DFT-r2SCAN predicts that the (010) surface of Pb3Cd2Se5 [C2/m] (6.0 Å film) has a nearest-neighbor distance averaged over all atoms of 2.769 Å, a slab thickness between the outermost nuclei of 3.490 Å and a closest atom–atom distance of 2.728 Å.